1. reaction Ru(CH3)Cp(CO)2* + O* → Ru(CH3)Cp(CO)* + CO2* on Ru(0001): harmonic transition-state theory on RPBE//rev-vdW-DF2 (remark: a lower path, on which other bonds change too, may exist) log10 of the forward rate constant in s⁻¹ at 200 °C, per site at unit coverages -6.6, log10 of the forward rate constant in s⁻¹ at 300 °C, per site at unit coverages -3.3, log10 of the forward rate constant in s⁻¹ at 400 °C, per site at unit coverages -0.9, log10 of the backward rate constant in site⁻¹ s⁻¹ at 300 °C and unit coverages 2.4